First-principles data

## strontium telluride (space group P63/mmc, #194)
r²SCAN results
ρ_calc: 4.68 g/cm3
E_hull (compound itself excluded from the hull): 63 meV/atom
cohesive energy per atom: 4.01 eV atom⁻¹
expt.: SrTe (Fm-3m): cohesive energy = 660 kJ/mol (heats of formation); SrTe (rock-salt, Fm-3m): density = 4.83 g/cm³

## Ba5CdC12O12N12 (space group R-3, #148)
r2SCAN+rVV10 results
ρ_calc: 4.04 g/cm3
E_hull (compound itself excluded from the hull): -1 meV/atom
cohesive energy per atom: 5.99 eV atom⁻¹

## silicon dicarbodiimide (space group P-4, #81)
r2SCAN+rVV10 results
ρ_calc: 1.51 g/cm3
E_hull (compound itself excluded from the hull): 256 meV/atom
cohesive energy per atom: 5.84 eV atom⁻¹

## HfMoSb4 (space group Cm, #8)
r²SCAN results
ρ_calc: 9.12 g/cm3
E_hull (compound itself excluded from the hull): -5 meV/atom
cohesive energy per atom: 3.93 eV atom⁻¹
DOS(E_F): 0.07 per eV per atom